{"compound": "MoCo5", "space_group": "P-62m", "method": "r2SCAN+rVV10", "remark": "doubtful", "electronic density of states near the Fermi level (within about 0.2 eV) [states/eV per atom]": 0.978, "spin polarization ratio near the Fermi energy [%]": -37.44, "largest local magnetic moment (spin contribution) [μ_B]": 1.584}
{"compound": "YRh2Ga2", "space_group": "P4/nmm", "method": "BLYP", "electronic density of states near the Fermi level (within about 0.2 eV) [states/eV per atom]": 0.529}
{"compound": "ordered Mg0.8Zn0.2Rh", "space_group": "P4/mmm, tetragonal", "method": "HSE06", "electronic density of states near the Fermi level (within about 0.2 eV) [states/eV per atom]": 0.361}
{"compound": "LaNiRuGe2", "space_group": "I-4m2, tetragonal", "system": "(100) face, 12.2 Å film", "method": "LDA", "electronic density of states near the Fermi level (within about 0.2 eV) [states/eV per atom]": 0.515}
{"compound": "La3N2S", "space_group": "P-3m1", "system": "(11-20) surface, 7.6 Å film", "method": "HSE06", "electronic density of states near the Fermi level (within about 0.2 eV) [states/eV per atom]": 0.402}
{"compound": "BaPtZn", "space_group": "P-6m2, hexagonal", "method": "MS1", "electronic density of states near the Fermi level (within about 0.2 eV) [states/eV per atom]": 0.352, "average vF [10⁵ m/s]": 5.671}
{"compound": "LaYPt2", "space_group": "Amm2", "method": "HISS", "electronic density of states near the Fermi level (within about 0.2 eV) [states/eV per atom]": 0.523, "average vF [10⁵ m/s]": 5.788}
{"compound": "ScAuAg", "space_group": "P4/nmm, tetragonal", "system": "(100) face, 3.5 Å film", "method": "optB88-vdW", "electronic density of states near the Fermi level (within about 0.2 eV) [states/eV per atom]": 0.907}